Simulation summary

Sc5GeSe5 in C2/m by r2SCAN -> unscreened intraband plasma energy 2.82 eV, minimum unscreened plasma energy over polarizations 2.57 eV, lowest plasmon energy 0.90 eV, transparency window width above the plasmon energy 0.16 eV, α_s (opaque sample) 66 %, daylight transmittance of a 10 nm film 47 %
Co2Ti3 in P4/mmm by r2SCAN -> unscreened intraband plasma energy 3.44 eV, minimum unscreened plasma energy over polarizations 2.68 eV, lowest plasmon energy 16.20 eV, α_s (opaque sample) 46 %, daylight transmittance of a 10 nm film 22 %, hyperbolic spectral bandwidth Δ(ħω) 0.00 eV
ordered La3In0.5Al0.5 in P4/mmm by r2SCAN -> unscreened intraband plasma energy 3.60 eV, lowest plasmon energy 9.82 eV, plasmonic quality factor −ε_1/ε_2 at 633 nm 0.49, α_s (opaque sample) 34 %, daylight transmittance of a 10 nm film 19 %, hyperbolic spectral bandwidth Δ(ħω) 0.00 eV
Zn4AuPd3 in P4/mmm by r2SCAN -> unscreened intraband plasma energy 6.95 eV, minimum unscreened plasma energy over polarizations 6.52 eV, plasmonic quality factor −ε_1/ε_2 at 633 nm 1.6, α_s (opaque sample) 25 %, daylight transmittance of a 10 nm film 46 %, hyperbolic spectral bandwidth Δ(ħω) 0.00 eV
Ga2YSi in P4/mmm by r2SCAN -> unscreened intraband plasma energy 7.51 eV, minimum unscreened plasma energy over polarizations 7.37 eV, lowest plasmon energy 14.90 eV, plasmonic quality factor −ε_1/ε_2 at 633 nm 0.47, α_s (opaque sample) 24 %, daylight transmittance of a 10 nm film 15 %
Rh3ScLa2Sb4 in P-4m2 by r2SCAN -> unscreened intraband plasma energy 3.04 eV, minimum unscreened plasma energy over polarizations 1.53 eV, lowest plasmon energy 15.20 eV, α_s (opaque sample) 52 %, daylight transmittance of a 10 nm film 31 %, hyperbolic spectral bandwidth Δ(ħω) 0.00 eV
LaGeSb in Cmcm by r²SCAN+rVV10 -> unscreened intraband plasma energy 4.47 eV, minimum unscreened plasma energy over polarizations 1.47 eV, lowest plasmon energy 14.35 eV, α_s (opaque sample) 45 %, daylight transmittance of a 10 nm film 33 %, hyperbolic spectral bandwidth Δ(ħω) 0.52 eV
CuNi2B2 in P4/mbm by r2SCAN -> unscreened intraband plasma energy 4.89 eV, minimum unscreened plasma energy over polarizations 4.22 eV, lowest plasmon energy 15.34 eV, α_s (opaque sample) 43 %, daylight transmittance of a 10 nm film 29 %, hyperbolic spectral bandwidth Δ(ħω) 0.00 eV
Zn2Rh2LaB in P4/mmm by r2SCAN -> unscreened intraband plasma energy 3.14 eV, minimum unscreened plasma energy over polarizations 2.87 eV, lowest plasmon energy 9.21 eV, α_s (opaque sample) 47 %, daylight transmittance of a 10 nm film 28 %, hyperbolic spectral bandwidth Δ(ħω) 0.00 eV
BiIn7Rb2 in P-4m2 by r2SCAN -> unscreened intraband plasma energy 3.75 eV, minimum unscreened plasma energy over polarizations 1.56 eV, lowest plasmon energy 10.08 eV, plasmonic quality factor −ε_1/ε_2 at 633 nm 0.06, α_s (opaque sample) 41 %, daylight transmittance of a 10 nm film 26 %
Ir3Co in P-6m2 by r2SCAN -> unscreened intraband plasma energy 6.01 eV, minimum unscreened plasma energy over polarizations 3.42 eV, plasmonic quality factor −ε_1/ε_2 at 633 nm 0.38, α_s (opaque sample) 27 %, daylight transmittance of a 10 nm film 11 %, hyperbolic spectral bandwidth Δ(ħω) 0.00 eV
Ga4ZnCu3La2 in P-4m2 by r2SCAN -> unscreened intraband plasma energy 4.89 eV, minimum unscreened plasma energy over polarizations 4.21 eV, lowest plasmon energy 13.30 eV, plasmonic quality factor −ε_1/ε_2 at 633 nm 0.22, α_s (opaque sample) 38 %, daylight transmittance of a 10 nm film 30 %